Simulation summary

With transition-state theory on optB88-vdW//r2SCAN+rVV10 (no better than guessing on published processes), we obtain for the initial uptake of (2,4-dimethylpentadienyl)(ethylcyclopentadienyl)ruthenium with no inhibitor on bare Cu(111) versus methylated amorphous SiO2 (a model of SiOCH), with 2.8 Si-CH3 and 1.4 OH per nm² (precursor at 10 Pa) (remark: r2SCAN+rVV10 missed its lab check on sticking probabilities; first steps on ideal surfaces, not a film's selectivity; one patch of a glass that a learned potential made; the limits are for a further step that takes 1 s or no time; the slab may have a lower form; this approach missed its lab check on selectivity; uptake on Cu(111) may be too high; uptake on SiOCH may be too low) a lower limit of log10 of the uptake-rate ratio Cu(111)/SiOCH at 150 °C of 1.7 and a log10(uptake rate on Cu(111) / uptake rate on SiOCH) at 150 °C, upper limit of 3.2.